Simulation summary

Within r2SCAN+rVV10, Ag2SbTeSe2 (space group Cmc21) is found to have a states at Fermi level with spin-orbit coupling of 0.43 per eV per atom. Within r2SCAN+rVV10, Ag2CuGeTe4 (space group I-4) is found to have an electrons per atom (filled shells, Ge 4p) of 2.4, an electrons per atom (filled shells, Te 5s) of 1.8, a band centre from the Fermi level (filled shells, Te 5s) of -11.31 eV, an electrons per atom (filled shells, Te 5p) of 4.5 and a band centre from the Fermi level (filled shells, Te 5p) of -2.77 eV. Within r2SCAN+SOC, HgCrMoF6 (space group P-31c) is found to have an orbital moments (spins along c, Cr) of -0.027 μB, an orbital moments (spins along c, Mo) of -0.079 μB, an orbital moments (spins along [1 −1 0], Cr) of -0.025 μB and an orbital moments (spins along [1 −1 0], Mo) of -0.066 μB. Within r²SCAN, LaPO4 (lanthanum phosphate) (space group I41/a) is found to have an electron density of states mass of 43 m_e, an effective density of conduction states at 300 K of 7e+21 per cm³, a distance to the next conduction band of 0.00 eV, a hole mass of 3.4 m_e, a hole density of states mass of 8.0 m_e and an effective density of valence states at 300 K of 5.7e+20 per cm³.